With B3LYP-D4/C-PCM with no outer waters, we obtain for aqueous [Cr(HO2)(OH)(H2O)4]⁺ (octahedral, quartet, ligand bound by 1 O, protonated at O; ligand, in any protonation state: peroxide) a r(Cr–O_lig) of 1.891 Å, a Cr–OH bond length of 1.892 Å, a length of the shortest Cr–OH₂ bond of 2.041 Å and a longest Cr–water bond distance of 2.091 Å.